DFT results

monoclinic HfO2 [P21/c], Pd interstitial
functional: r2SCAN with HSE06 band edges
E(3+/2+) - E_VBM: 0.36 eV
E_CBM - E(3+/2+): 5.33 eV
E(2+/+) - E_VBM: 2.93 eV
E_CBM - E(2+/+): 2.75 eV
E(+/0) - E_VBM: 3.04 eV
E_CBM - E(+/0): 2.65 eV